First-principles data

formula & method & remark & result \\
\hline
amorphous Nd2Si2O7 on GaN & r²SCAN with hybrid band edges & a learned potential made the glass; 4f levels left out & valence band lineup (GaN measured from Nd$_2$Si$_2$O$_7$) 0.964 eV \\
largely disordered MgRu/HfO$_2$ interface, interfacial oxygen 7 nm⁻² & r²SCAN with HSE06 band edges & a learned potential made the glass; doubtful & φ$_{Bp}$ 4.081 eV \\